[HSE06] Cd2SSe in P3m1, (11-20) surface, 10.5 Å film: IP = 6.5 eV
[r²SCAN] Ge1 S1 Se1, neutral Se-on-S antisite (SeS) in a sheet, 48-site supercell (remark: doubtful): IP = 6.3 eV
[PBE] monoclinic ZrO2 in P21/c, (010) surface, 10.5 Å film: IP = 3.6 eV
[PBEsol] Ga2 Li1 Na1 Te4 (100) surface in I-4, 6.8 Å slab: IP = 5.1 eV
[PBE+D4] table salt (110) surface, 15.8 Å slab: IP = 6.3 eV; vs observed: NaCl (Fm-3m): ionisation energy 9 eV
[LDA+U] Cl2 O2 Ti1 Zn1 in Pmm2, ultrathin sheet, 1 layer thick (remark: doubtful): IP = 7.2 eV
[RPBE] S1 Se1 W1 in R3m, ultrathin sheet, 4-layer (remark: doubtful): IP = 3.2 eV
[PBEsol] tantalum(V) oxide (010) surface in Cmmm, 13.0 Å slab: IP = 5.6 eV
[PBE0@PBE] Se2 Sn1 Zn1 in R3m, ultrathin sheet, 1 layer thick (remark: doubtful): IP = 6.3 eV
[revPBE] hafnium dioxide (100) surface in P4_2/nmc, 10.7 Å slab: IP = 5.5 eV
[PBE] trirutile-type magnesium tantalate (001) surface, 18.4 Å slab: IP = 7.3 eV
[PBEsol] Zn2SSe in Cm, (010) surface, 9.7 Å film: IP = 5.9 eV
[HSE06+D3(BJ)] beta-LiAsSe2 (010) surface, 10.8 Å slab: IP = 5.6 eV
[PBE] Al1 Ga1 In2 P4 (11-20) surface in P3m1, 10.1 Å slab: IP = 5.4 eV
[HSE03] antifluorite Li2S in Fm-3m, (111) surface, 16.5 Å film: IP = 5.2 eV
[r²SCAN] Mo1 S1 Te3 W1 in C2/m, ultrathin sheet, 2-layer: IP = 5.3 eV